Calculations on the (110) surface of ZrAu2Ga in Fm-3m (4.6 Å film) with r2SCAN+SOC yield a calculated energy gap of 0.00 eV. With hybrid DFT (HSE06), we obtain for the (010) face of Hf$_{2}$N (dihafnium nitride) in Pnnm, #58 (8.2 Å film) a calculated energy gap of 0.00 eV.